{"compound": "C₈H₇ClO₂Ru", "space_group": "P1̄", "system": "at 2 GPa", "method": "r²SCAN+rVV10", "remark": "doubtful", "hole conductivity effective mass (directional harmonic mean) [m_e]": 3.975}
{"compound": "C₁₄H₂₄Si₂", "space_group": "C2/m", "system": "at 2 GPa", "method": "r²SCAN+D3(BJ)", "remark": "doubtful", "hole conductivity effective mass (directional harmonic mean) [m_e]": 2.147}
{"compound": "BiSnSbTe₄", "space_group": "P2₁/m", "method": "mTASK", "hole conductivity effective mass (directional harmonic mean) [m_e]": 0.144}
{"compound": "Ca2As2O7", "space_group": "P-1", "method": "r²SCAN", "remark": "doubtful", "hole conductivity effective mass (directional harmonic mean) [m_e]": 3.184}